With GGA-PBE, we obtain for NbNiSi₄ (space group F222) (at p = 2 GPa) a volume per atom of 13.7 Å^3/atom.
Calculations on MgZnSnO₄ (space group Imma) (ε_biax = +1% in the (001) plane) with GGA-PBEsol yield a cell parameter a of 6.114 Å, a unit-cell edge length b of 6.301 Å, a unit cell dimension c of 8.591 Å, a D_calc of 5.468 g/cm^3, a mean nearest-neighbour distance of 2.029 Å and a shortest Zn–neighbor distance in the first coordination shell of 2.118 Å.
Calculations on SnPTe3 (space group P21/c) with MACE-MPA-0 (machine-learned potential) yield a compression modulus of 20 GPa.
With GGA-PBE, we obtain for a two-dimensional crystal of WSTe (biaxial in-plane strain ε = +1%) (remark: without LO-TO splitting) a highest optical phonon frequency at Γ of 378 cm⁻¹.
With GGA-PBEsol, we obtain for Sr (space group P63/mmc) (remark: without LO-TO splitting) a highest optical phonon frequency at Γ of 97 cm⁻¹.
With MACE-MPA-0 (machine-learned potential), we obtain for Si3C2Ge (space group P3m1) (remark: without LO-TO splitting) a highest optical phonon frequency at Γ of 835 cm⁻¹.
Calculations on InNaO (space group P4/mmm) with GGA-PBEsol yield an E_form of -0.96 eV per atom.
Calculations on Si₅C₃Ge₂ (space group I4̄m2) with SevenNet-l3i5 (machine-learned potential) (remark: doubtful: it relaxed to a cell whose proportions differ from the given one's by over 8%) yield a volume per atom of 14.3 Å^3/atom.
Calculations on HfMoN2 (space group P-6m2) (-3% biaxial strain in the (0001) plane) with GGA-PBE yield a lowest optical-branch frequency at the BZ center (negative for an imaginary mode) of -41.74 cm⁻¹.
Calculations on Cs4ZnCl6 (space group Im-3m) with GGA-PBEsol yield an E_form of -1.77 eV per atom.
With PBE0, we obtain for ilmenite-type magnesium metastannate (space group R3̄) a calculated energy gap of 4.93 eV. In experiments on MgSnO3 (phase not stated), the optical gap is 3.38 eV (film, direct allowed, spray-deposited from 1:1 Mg:Sn solution, annealed at 500 C, Tauc plot).
Calculations on a two-dimensional crystal of HfSn₂Se₆ with HSE yield an IP of 6.63 eV.
With r²SCAN, we obtain for Ti₈CN₃ (space group P2/m) a cell parameter a of 4.966 Å, a unit-cell edge length b of 3.055 Å, a unit cell dimension c of 9.909 Å, a D_calc of 4.827 g/cm^3, a mean nearest-neighbour distance of 2.079 Å and an angle between the a and c axes of the conventional cell of 90.01 deg.
With PET-OMat-S (machine-learned potential), we obtain for TiMoCoPt (space group F4̄3m) (remark: not the ground state) an E_form of -0.25 eV per atom.
With HSE06@PBE, we obtain for ordered W₀.₅Mo₀.₅O₃ (space group P4mm) ((001) biaxial strain, ε∥ = +2%, ε⊥ = 0) a calculated lowest direct bandgap of 1.771 eV.
Calculations on Ti₂NbVO₈ (space group C2/m) (at p = 6 GPa) with GGA-PBE yield a magnetic moment of 0.17 μ_B/atom.